Computed values

crystal, case, method, remark, segregation energy from the same sort of site in bulk CuAl2 (negative if bound) (most stable site) [eV]
S substituting for Al at the Σ5 (310)[001] symmetric tilt grain boundary in θ-CuAl2, 1.1 solute atoms per nm², RPBE, not checked against measurements; may include another fault beside the boundary, -0.96